1. Cs-K-Be-Bi compound Cs2K2BeBi2 (R3m): WC energy of mixing ΔE_mix (reference states: Cs4BeBi2 and K4BeBi2, both in space group R-3m) 14.08 meV per atom